Q: What does r2SCAN give for HgZn3Se2Te2 in Pmm2 (-0.5% biaxial strain in the (001) plane)?
A: The a-axis lattice constant is 4.213 Å, the b is 4.232 Å, the lattice parameter c is 12.14 Å, the D_calc is 6.209 g/cm3, the nearest-neighbor distance averaged over all atoms is 2.550 Å and the minimum distance from Hg to its nearest neighbors is 2.680 Å.

Q: What does GLLB-SC give for Zr2Br5Cl3 in P1 (-2.4% biaxial strain in the (010) plane) (remark: doubtful)?
A: The electron band mass is 2.83 m_e.

Task: estimate the optB88-vdW result for AlSb (aluminium antimonide).
Answer: incompressibility 49 GPa
When it is measured, the bulk modulus is 59.3 GPa (single crystal, 300 K).

Q: What does HSEsol give for AlBN₂ in P3m1?
A: The computed minimum direct energy gap is 6.412 eV.

Q: What does PBE+D3(BJ) give for TiPtSe₂Te₂ in P3m1 (-0.75% biaxial strain in the (0001) plane)?
A: The out-of-plane strain ε_⊥ for the (0001) orientation is 0.749 %.

Q: What does PBE give for LiBaLaTeO₆ in F4̄3m (at 16 GPa)?
A: The volume per atom is 11.7 Å3/atom.

Q: What does PBEsol give for Ti₂AuCuSi₄ in P4̄m2 (at 5 GPa)?
A: The volume per atom is 13.7 Å3/atom.

Task: estimate the MACE-MPA-0 (machine-learned potential) result for SbFeO₃ in R3m (remark: not the ground state).
Answer: lowest q = 0 optical phonon frequency ν_opt (minus sign if imaginary) 171.3 1/cm